Calculated properties

Within MACE-MPA-0 (machine-learned potential), Ge3 Se6 Sn2 in C2, no. 5 is found to have a highest Gamma-point phonon wavenumber of the calculated cell of 181.6 cm⁻¹ and a formation energy referenced to the C2/m phases of Sn5Se6 and Ge5Se6 of -2.123 meV/atom.

Within DFT (PBEsol), Au3 Cr1 in Pm-3m, no. 221 is found to have a density of electronic states g(E) within roughly 0.4 eV on either side of the Fermi level of 0.503 states/eV per atom, a spin polarization around the Fermi energy of 18.57 %, a highest Gamma-point phonon wavenumber of the calculated cell of 189.1 cm⁻¹ and a largest on-site spin moment of 3.839 μ_B.

B2 Ba1 Mg1 S6 Sr1 in Cm, no. 8 was studied in TASK, where its theoretical energy band gap equals 2.80 eV.

As3 Ga6 N2 Sb1 in P1, no. 1 was studied in DFT (PBEsol), where its ΔE_f equals -0.17 eV/atom.

Within LC-ωPBE+SOC, Cs4 Mg2 Si1 Sn1 in Amm2, no. 38 is found to have a Debye temperature from elastic constants of 121.2 K.

YRhInAl4 in P4/mmm was studied in DFT (PBEsol), where its elastic constant C33 equals 190.5 GPa, its elastic constant C44 equals 56.44 GPa, its Poisson's ratio ν_H in the Hill approximation equals 0.243, its isotropic aggregate V_P equals 5.813 km/s, its transverse acoustic velocity v_T in polycrystalline form equals 3.385 km/s and its Debye temperature from elastic constants equals 422.5 K.

Within MACE-MPA-0 (machine-learned potential), Ba2 Ir1 Ni1 O6 in Fm-3m, no. 225 is found to have a G_H of 60.03 GPa, an E_VRH of 154.7 GPa, an elastic constant C11 of 185.0 GPa, an elastic constant C12 of 90.50 GPa, an elastic constant C44 of 70.45 GPa and a Poisson's ratio ν_H in the Hill approximation of 0.289.

F6 Fe1 Li1 in R-3, no. 148 was studied in DFT-LDA (remark: without LO-TO splitting), where its top zone-centre optical mode equals 686 cm⁻¹.

CaZn4 in I4/mmm (on the lattice of CaAl4) was studied in MS1 (remark: doubtful: the cell isn't fully relaxed), where its density of electronic states g(E) within roughly 0.2 eV on either side of the Fermi level equals 0.521 states/eV per atom.

Within r2SCAN meta-GGA, As2 In5 Sb3 in Imm2, no. 44 is found to have a length of lattice vector a of 4.514 Å, a unit-cell parameter b of 22.59 Å, a lattice parameter c of 6.357 Å, a density of 5.581 g/cm^3, an average nearest-neighbor distance of 2.719 Å and a d_min(In–first shell) of 2.656 Å.

Within DFT-LDA, half-Heusler VNiSb (at 2.5 gigapascals) is found to have a mean atomic volume of 15.6 Å³ per atom.

Within DSH, Bi1 I6 In1 Rb2 in R3, no. 146 (at 1 gigapascals) is found to have a theoretical energy band gap of 1.09 eV.

Al2 As5 B2 In1 in Cm, no. 8 was studied in MS0, where its m_e* equals 0.34 mₑ.

Sc2InAlN4 in P4mm was studied in GW (G0W0@r2SCAN), where its theoretical E_g^dir equals 1.660 eV.

Within HSE06 hybrid DFT, copper(I) nitrate (CuNO3) in R-3c, no. 167 is found to have a theoretical energy band gap of 2.06 eV.

Pd1 Si2 Ti2 in Immm, no. 71 was studied in PET-OMat-S (machine-learned potential), where its ΔE_f equals -0.75 eV/atom.

Within WC, bismuth oxyselenide (Bi2O2Se) in I4/mmm, no. 139 ((110) plane strained biaxially by -1.5%) is found to have an E_strain of 4.881 meV/atom and a ⟨σ_∥⟩ (tension positive) of -2.845 GPa.

Within DFT (PBEsol), MgHg2Zn3S6 in P3m1 is found to have an elastic constant C13 of 46.35 GPa, an elastic constant C33 of 123.5 GPa, an elastic constant C44 of 18.73 GPa, a Poisson's ratio ν_H in the Hill approximation of 0.349, an isotropic aggregate V_P of 4.302 km/s and a transverse acoustic velocity v_T in polycrystalline form of 2.074 km/s.

Within HSE06 hybrid DFT, Ca1 Ir1 Zr1 in P4/nmm, no. 129 is found to have a density of electronic states g(E) within roughly 0.2 eV on either side of the Fermi level of 0.887 states/eV per atom.

As1 Ga7 P3 Sb3 in R3m, no. 160 was studied in HSE12+SOC (remark: doubtful: the gap is so narrow that the bands may be crossed or inverted), where its theoretical E_g^dir equals 0.118 eV.

In experiments on BAs (zincblende, F-43m), the thermal conductivity is 1000 W/(m K) (single crystal, grown by chemical vapor transport). In experiments on unstrained BAs (zincblende, F-43m), the thermal conductivity is 1300 W/(m K) (single crystal, 298 K) and the thermal conductivity is 1260 W/(m K) (single crystal, 298 K, isotopically pure 10B, highest of many spots, time-domain thermoreflectance). w-boron arsenide ((10-10) plane strained biaxially by -0.5%) was studied in DFT (PBEsol), where its lowest q = 0 optical phonon frequency ν_opt (minus sign if imaginary) equals 129.2 cm⁻¹, its directionally averaged lattice thermal conductivity κ_L at 300 K equals 928.3 W/(m·K), its κ_L perpendicular to c at 300 K equals 990.9 W/(m·K), its c-axis κ_lat at 300 K equals 803.0 W/(m·K) and its average κ_L at 300 K (isotopically pure) equals 1052 W/(m·K).

Within HISS+SOC, As1 Ge1 Hf1 in P4/nmm, no. 129 is found to have a density of electronic states g(E) within roughly 0.2 eV on either side of the Fermi level of 0.268 states/eV per atom.

Within PET-OMat-S (machine-learned potential), Fe1 Ge3 Rh4 in P4/mmm, no. 123 (remark: without LO-TO splitting) is found to have a top zone-centre optical mode of 219 cm⁻¹.

Mg1 Se2 Sr1 in R-3m, no. 166 was studied in PET-OMat-S (machine-learned potential) (remark: without LO-TO splitting), where its top zone-centre optical mode equals 246 cm⁻¹.